Computed values

transition-state theory on rev-vdW-DF2//r2SCAN+rVV10 gives the reaction SiH2Cl2(g) → SiHCl2* + H* (dissociative adsorption) at the two atoms of one dimer (bare Si and bare Si) on otherwise H-saturated Si(001)(2×1) (2.36 nm² simulation cell) (remark: r2SCAN+rVV10 missed its lab check on barriers) a common logarithm of the barrier-crossing frequency per free site, in s⁻¹, from the gas at 1 Torr and 400 °C of 1.9, a common logarithm of the barrier-crossing frequency per free site, in s⁻¹, from the gas at 1 Torr and 600 °C of 1.8, a common logarithm of the barrier-crossing frequency per free site, in s⁻¹, from the gas at 1 Torr and 800 °C of 1.8, a common logarithm of the barrier-crossing frequency per free site, in s⁻¹, from the gas at 1 Torr and 1000 °C of 1.8, a log₁₀ of the first-order rate constant for reaction from the adsorbed state, in s⁻¹, at 400 °C of 10.8 and a log₁₀ of the first-order rate constant for reaction from the adsorbed state, in s⁻¹, at 600 °C of 11.1.
transition-state theory on RPBE//r2SCAN+rVV10 gives the etch step (*O)3Si(OH) + HF(g) → (*O)2SiF(OH) + *OH (HF breaking the Si-O back bond, with a neighbouring group of the surface as the proton's relay) on amorphous SiO₂ surface with 1.4 free OH/nm² (initial d(Si-O) = 1.62, 1.64, 1.64, 1.66 Å at the reacting Si, 1.64 Å bond broken, cell area 1.45 nm²) (remark: r2SCAN+rVV10 missed its lab check on barriers; one patch of a glass that a learned potential made; one site of one small amorphous model; other bonds change too; the surface is metastable, as it has a lower form) a log10 of the elementary-step rate per free surface site in s⁻¹ from the gas at p = 1 Torr and T = 25 °C of -24.3, a log10 of the elementary-step rate per free surface site in s⁻¹ from the gas at p = 1 Torr and T = 250 °C of -12.9, a log10 of the elementary-step rate per free surface site in s⁻¹ from the gas at p = 1 Torr and T = 600 °C of -6.9 and a base-10 logarithm of the first-order rate constant in s⁻¹ for reaction of the adsorbed reactant at 25 °C of -16.7.